(2×1) reconstruction of clean Si(001), band of the bend of SiH bonded to Ge and two Si (2 modes per cell) at the reacting site after the step Si2H6(g) → Si2H5* + H* (at the two atoms of one dimer (bare Si and bare Ge)), cell area 2.4 nm²
functional: PBEsol
remark: not checked against measurements; the product may have lower forms; rough, from few k-points
infrared intensity (per cell, summed over both in-plane directions): 590 km/mol

α-cristobalite SiO2(101) surface with 4.9 single silanol groups per nm², band of the O-H stretch of OH bonded to Hf and Zr (one mode per cell) at the reacting site after the step Hf-O-H* + ZrCl4 → Hf-O-ZrCl3* + HCl (earlier: HfCl4 binds at O-H and loses Cl as HCl, then H2O replaces the grafted group's Cl with OH, releasing HCl (three times)), cell area 1.6 nm²
functional: r2SCAN+rVV10
remark: not checked against measurements; the product may have lower forms
infrared intensity (per cell, field normal to the surface): 2.4 km/mol